6-cation-layer rutile (P42/mnm) TiO2(110) slab in vacuum, 2×1 in-plane supercell, bare slab, 1 Al replacing Ti plus 1 F replacing O in a 38 Å² cell, dopants one cation layer below the surface
functional: r2SCAN on r2SCAN+rVV10 geometries
remark: the same calculation in r2SCAN+rVV10 missed its lab check
dopant segregation energy referenced to the central layers of the film (negative values favour segregation): -0.239 eV per Al

free-standing HfO2 slab (parent phase: polar orthorhombic Pca21, orientation: (111), cation layers: 6), polar axis c, with 1 × (OH⁻ added on the positive face and H⁺ added on the negative face), doped with 1 Al for Hf and 1 interstitial H per 45 Å² cell, dopants in the outermost cation layer at the polarization's positive face
functional: r2SCAN on r2SCAN+rVV10 geometries
remark: the same calculation in r2SCAN+rVV10 missed its lab check
dopant segregation energy referenced to the central layers of the film (negative values favour segregation): -1.425 eV per Al

vacuum-separated ZrO2 (111) slab containing 6 cation layers and constructed from the monoclinic structure (space group P21/c), no surface passivation, Al incorporated on Zr sites of the uppermost cation layer, 2 per 49 Å² cell along with 1 oxygen vacancy
functional: r2SCAN on r2SCAN+rVV10 geometries
remark: the same calculation in r2SCAN+rVV10 missed its lab check
dopant segregation energy referenced to the central layers of the film (negative values favour segregation): -0.887 eV per Al